crystal  symmetry  case  functional  remark  top zone-centre optical mode [cm-1]
TiNiIrSn  I-4m2, #119  on the lattice of TiIrRhSn  GGA-PBEsol  doubtful: differences from other cells or methods may come from unequal k-meshes, smearings or other settings; without LO-TO splitting  248
gamma-TiAl  -  -3% uniaxial strain along [001]  r2SCAN meta-GGA  without LO-TO splitting  330
SrGe2  R-3m, #166  -  MACE-MPA-0 (machine-learned potential)  without LO-TO splitting  192
Mg2CdZnSe4  P-42m, #111  on the lattice of Mg2CdZnS4  r2SCAN meta-GGA  without LO-TO splitting  368
Pd3NaAg2O6  P2/m  -  GGA-PBEsol  without LO-TO splitting  594
GaVO4  I-4, #82  -  PBEsol+U  without LO-TO splitting  926
Cs3H2F  Immm  +1.5% biaxial strain in the (001) plane  GGA-PBEsol  without LO-TO splitting  608
Ca2PtZn  Amm2, #38  -  GGA-PBEsol  without LO-TO splitting  213
ScMg2Sb  P4/mmm, #123  -  GGA-PBEsol  without LO-TO splitting  268
4H-Ag  -  -1% biaxial strain in the (0001) plane  GGA-PBEsol  without LO-TO splitting  179
Sc4Co  I4/m, #87  +0.5% biaxial strain in the (100) plane  MACE-MPA-0 (machine-learned potential)  without LO-TO splitting  203
HgCdSe2  P3m1  -  r2SCAN meta-GGA  without LO-TO splitting  185